Computed values

At the PBE level, HfNiGe2Si2 in C2 shows a volume per atom of 15.8 Å³ per atom.
According to r2SCAN, ordered NbAs0.5P0.5 in Pc has a volume per atom of 16.7 Å³ per atom.
At the PET-OMat-S (machine-learned potential) level, LaCeRu2Sn2 in P-6m2 shows a volume per atom of 23.1 Å³ per atom.
According to MACE-MPA-0 (machine-learned potential), CaAl2ZrO6 in Imm2 has a volume per atom of 10.3 Å³ per atom.